Formula & Space group & System & Functional & Remark & Result \\
\hline
TeH⁻ formation through loss of neutral NiPr2 in DEA to gaseous TeH(NiPr2) & - & - & PBE0-D3(BJ)//ωB97X-D3(BJ) & not checked against measurements & thermochemical threshold energy at 0 K -0.42 eV \\
aqueous In(NH2)2(NH3)-NHIn(NH2)2(NH3) + HF + H3O⁺ reaction (In–N cleavage, InN cluster model) & - & extra explicit H2O: 3, etchant: 1 mol/L, preassociated, pathway: metal binds incoming ligand first & ωB97M-V/SMD//B3LYP-D4 & this method missed its lab check; the metal has fewer neighbors than in many solids, so may react far more easily than its film; the metal may hold too few waters; ωB97M-V's barriers on metals are below measured ones; forms with a further bridge, which can be much lower, were left out & Gibbs energy barrier at 25 °C (largest rise from the reactants or any minimum reached first) 85.6 kJ/mol; log10 of the Eyring rate per bond in s⁻¹ (25 °C, 1 mol/L of preassociated etchant) -2.2 \\
NiAl (CsCl prototype), Σ5 (210)[001] symmetric tilt GB, Cu on Al site & - & 1 solute atom per 0.73 nm² & RPBE & not checked against measurements & Rice-Wang change in the work of separation per solute atom (negative if embrittling) (solute left where the cleavage finds it) 0.26 eV \\
In-Zn-O in the amorphous phase (In:Zn at. ratio 1:2) & - & O atom (bonded to 1 In and 3 Zn; 2.68 Å from the defect) at an O vacancy with one H 2.5 Å away (charge -1; as H on metal; the missing O was bonded to 1 In and 3 Zn; the metals nearest to the vacant site are In at 1.6 Å, Zn at 1.8 Å, Zn at 1.8 Å, Zn at 2.1 Å and In at 3.4 Å) & DFT (r2SCAN) & not checked against measurements; a learned potential made the glass; it may ionize in a larger cell; metals trap two of the electrons, and in HSE06 such forms are almost never as stable as charge +1; without the cell's charged background, about 0.2 eV higher per unit of positive charge; with the core hole its sign may differ & initial-state O 1s binding-energy shift (relative to its element's mean in the defect-free film) 0.13 eV; initial-state O 1s binding-energy shift (relative to the same atom without the defect) 0.18 eV \\
HfC (hafnium carbide) & Fm-3m & vacancy-mediated nickel diffusion, occupying the C lattice site, associated with a missing C atom & optB86b-vdW on r2SCAN geometries & not checked against measurements & solute-vacancy binding energy (positive if they attract) 0.17 eV \\
MoBr* → Mo* + Br* on hexagonal MoSi2(10-11) (Si-terminated) & - & - & harmonic transition-state theory on optB88-vdW//rev-vdW-DF2 & the same calculation in rev-vdW-DF2 missed its lab check on barriers; the surface itself rearranges; no saddle, and the path may rise further & log10 of the backward rate constant in s⁻¹ (300 °C, per site at unit coverages) 12.5 \\
polar orthorhombic (Pca21) Hf0.5Zr0.5O2 with N on 3.12% of the anion sites and compensating vacancies on 1.56% of the O sites & - & (111) thin film, +2% epitaxial strain, one Hf16Zr16O61N2 SQS supercell, lowest unconstrained path found for ferroelectric switching of 32 f.u. & DFT (r2SCAN) & not checked against measurements & switching barrier 29.5 meV per formula unit \\
monoclinic P21/c ZrO2 with 12.5% cation-site Ga doping and 3.12% of O sites vacant for charge compensation & - & -2% biaxial strain relative to the polar phase's (111) plane, lowest-energy orientation for this phase, one Zr28Ga4O62 SQS cell & r2SCAN+rVV10 & the monoclinic phase is strongly distorted & mean bond length of Ga 1.924 Å \\
diamond cubic Si & Fd-3m & Zn on Si's site next to interstitial Li, charge 0, nearly C3v symmetry, atom: the defect's Li, with 1 Zn and 9 Si as neighbours & PBEsol at r2SCAN's lattice & - & single-atom (Einstein) wavenumber (stiffest axis, with all other atoms held, 64-site cell, one k-point) 418 cm-1 \\
bare TiN(100) surface & - & ordered monolayer of C6H6O (R-OH → RO* + ½ H2, R = phenyl), 3.2 × 10¹⁴ molecules/cm², 2 per cell & rev-vdW-DF2 & this kind of calculation missed its lab check; a ring has leant over, and binds through its carbons & monolayer thickness (from the uncoated surface's top atom to the molecules', not counting H) 3.8 Å \\
the reaction CH2CHCH* → CHCHCH* + H* on Ni-terminated δ-Ni2Si(100) (axes b < a < c) precovered with 15.3 Si per nm² & - & 1.05 nm² cell & optB88-vdW//rev-vdW-DF2 & not checked against measurements; the surface itself rearranges & reaction energy (each species adsorbed separately) 0.22 eV \\
hydroxylated α-Al2O3(1-102), with 4.1 terminal OH and 4.1 bridging OH per nm² & - & band of the bend of OH bonded to three Al (the 2nd highest in wavenumber of 4 such; one mode per cell) at the reacting site after the step O-H* + SiMe3(NMe2) → O-SiMe3* + HNMe2, 1.2 nm² cell & DFT (PBEsol) & such values missed their lab check in r2SCAN+rVV10; the product may have lower forms & harmonic wavenumber 1215 cm-1 \\
β-Si3N4(10-10) with 4.5 NH2 and 4.5 NH per nm² & - & etch step (*N)3Si(NH2) + HF(g) + NH3(g) → (*N)2SiF(NH2) + *NH + NH3(g) (HF breaking the Si-N back bond, with NH3 as the proton's relay), 1.32 nm² cell & r2SCAN+rVV10 & - & length of the new Si-F bond in the product 1.62 Å; length of the new N-H bond in the product 1.02 Å \\
ZnS (zinc sulfide) & F-43m & S-site Cl at the (111) ISF, charge state +1 & PBEsol on r2SCAN geometries & not checked against measurements & segregation energy (on the site nearest the fault plane, negative if bound, from the side of the polar fault on which the guest's energy is lower) -0.001 eV; segregation energy (on the lowest site near the fault, negative if bound, from the side of the polar fault on which the guest's energy is lower) -0.010 eV \\
CNH/D0_23-ZrAl3(110) (Al-terminated) & - & - & optB88-vdW//rev-vdW-DF2 & the same calculation in rev-vdW-DF2 missed its lab check & formation energy (against CH4(g), NH3(g) and H2(g)) 1.88 eV \\
hydroxylated hexagonal La2O3(0001) surface with 10.0 OH/nm² & - & reaction O-Ta(NtBu)(NEt2)2* + H2O → O-Ta(NtBu)(NEt2)(OH)* + HNEt2 (co-reactant's ligand exchange; following O-H* + Ta(NtBu)(NEt2)3 → O-Ta(NtBu)(NEt2)2* + HNEt2; the grafted Ta is bonded to one O and one OH of the surface), 1.20 nm² simulation cell & rev-vdW-DF2//r2SCAN+rVV10 & r2SCAN+rVV10 missed its lab check on barriers; the barrier may be largely the molecule's release from another site & activation barrier (from the adsorbed state) 0.28 eV; transition-state energy (relative to the separated reactants) -0.48 eV; reverse barrier (from the adsorbed products) 0.31 eV; overall barrier (largest rise from any state to a later one, desorption included) 0.40 eV \\
In-Ga-O in the amorphous phase (In:Ga at. ratio 1:5) & - & O atom (bonded to 1 In and 2 Ga; 3.96 Å from the defect) at an O vacancy with one H 2.8 Å away (charge -1; as H on metal; the missing O was bonded to 3 Ga; the metals nearest to the vacant site are Ga at 1.5 Å, Ga at 1.7 Å, Ga at 2.2 Å, Ga at 3.2 Å and Ga at 3.3 Å) & DFT (r2SCAN) & such values missed their lab check; a learned potential made the glass; metals trap two of the electrons, and in HSE06 such forms are almost never as stable as charge +1 & quadrupole coupling C_Q of ¹⁷O 4.34 MHz; field-gradient asymmetry η 0.45 \\
magnesium aluminate spinel & - & silicon at an interstitial site (Si_i) & r2SCAN with HSE06 band edges & a lower state may be missing; the host's gap may be too narrow & transition level above valence band (+2/0) 5.30 eV; transition level below conduction band (+2/0) 1.88 eV \\
ordered Hf0.5Zr0.5O2 & Pc & oxygen-site vacancy neighboring strontium substituting for hafnium (V_O–Sr_Hf), polar orthorhombic phase, Hf and Zr in alternate (001) planes, charge -1, spin 1/2, on the O site with 2 Hf and 1 Zr at a mean 2.11 Å, about C1 symmetry, nucleus: Zr with 6 O at 2.03 to 2.24 Å, with the most spin & hybrid DFT (HSE06) & the isotropic part is numerically unsure by about 3 MHz; the isotropic part lacks core polarization & principal ⁹¹Zr hyperfine value (smallest in size) -88.6 MHz; principal ⁹¹Zr hyperfine value (middle in size) -94.9 MHz; principal ⁹¹Zr hyperfine value (largest in size) -136 MHz \\
gas-phase reaction Ti(CH3O)F3 + CH3OH → Ti(CH3O)2F2 + HF & - & - & r2SCAN-D4//ωB97X-D3(BJ) & the same calculation in ωB97M-V missed its lab check on activation energies; the saddle lies below the separated products & activation enthalpy at 298 K (from separated reactants, singlet path) 7.2 kJ/mol \\
Ru_W with adjacent adsorbed H in monolayer 2H-WS2 without substrate & - & - & rev-vdW-DF2 & a lower bound, as the guest's own compounds aren't counted; not checked against measurements & formation energy when neutral (W-rich, with Ru from hcp Ru and H from H2 gas) 3.12 eV; formation energy when neutral (S-rich, with Ru from hcp Ru and H from H2 gas) 0.63 eV \\
SiO2 on Si(001) (model 4) & - & added F atom (bonded to 1 Si at 1.57 Å; 4.2 Å into the amorphous SiO2 from the interface) at a Si dangling bond (backed by three O) with added F (charge 0; 4.0 Å into the amorphous SiO2 from the interface) in a stack & PBEsol ΔSCF on HSE06 geometries & atoms' shifts narrowly missed their lab check; one small model of the interface & core-level F 1s binding energy (from the valence band maximum of Si, calibrated to one measured line) 686.65 eV \\
P21/c phase of ZrO2 & - & epitaxial constraint: polar phase (011), biaxial strain -1%, orientation chosen by lowest energy for this phase & HSE06 on r2SCAN+rVV10 geometries & not checked against measurements & energy relative to the polar Pca21 film -9.4 meV per formula unit \\
HfH(cyclo[CCHCHCHCH])Cl adsorbed on Hf/N-terminated HfN(100) & - & - & RPBE//rev-vdW-DF2 & the same calculation in rev-vdW-DF2 missed its lab check & formation energy (against Hf(s), CH4(g), HCl(g) and H2(g)) 2.90 eV \\